First-principles data

Task: estimate the rev-vdW-DF2 result for DyCuS2 [R-3m] (remark: 4f moments left out).
Answer: net spin moment 0.00 μB/atom